Computed values

r2SCAN+rVV10 predicts that a surface Ge atom (bonded to H and 2 Ge, and to S of the adsorbate; 0.1 Å above the adsorbate-free surface's top heavy atom) beside adsorbed atomic S on H/Si0.5Ge0.5(100)-(2×1) with two H per dimer, one on each atom (coverage 0.82 per nm²) (remark: one random arrangement of the alloy; a bond of the surface opens) has a length of the Ge–H bond of 1.54 angstrom, a shortest Ge–Ge bond length of 2.43 angstrom, a longest Ge-Ge bond distance of 2.44 angstrom and a surface–adsorbate Ge–S bond length of 2.26 angstrom.